Calculated properties

According to RPBE//r2SCAN+rVV10, the GaN(10-10) surface carrying 6.1 adsorbed fluorine atoms per nm², with no adsorbates beforehand (0.99 nm² cell) (remark: a rebuilt layer, which a real surface needn't reach) has a vacuum level shift relative to the unmodified surface, referenced to the electrostatic potential deep in the slab of 1.73 eV. According to B2GP-PLYP-D3(BJ)//ωB97X-D3(BJ), dissociative ionization of gas-phase CHFCl2 by electron impact to give CFCl2⁺ + H + 2e⁻ (remark: this method's mean absolute error is over its lab check's limit) has a thermodynamic threshold (T = 0 K) of 12.21 eV. According to RPBE on r2SCAN geometries, solute Au atoms in cubic HfN in Fm-3m (rich limits set by the pure elements or spontaneous vacancies, ignoring other compounds) (remark: not checked against measurements) has an equilibrium interstitial diffusion activation energy Q in the Hf-rich limit, measured from its lowest-energy site of 8.02 eV and an equilibrium interstitial diffusion activation energy Q in the N-rich limit, measured from its lowest-energy site of 8.13 eV. According to r2SCAN+SOC, tetragonal ZrTiAs in I4/mmm (r2SCAN structure) has an a-axis ρ₀λ figure of merit in the constant-mean-free-path approximation of 13.2 ×10⁻¹⁶ Ω m², a ρ₀λ product along c (constant mean free path approximation) of 54.9 ×10⁻¹⁶ Ω m² and a ρ·λ (constant-MFP model, with ρ taken as 3/Tr σ) of 17.7 ×10⁻¹⁶ Ω m².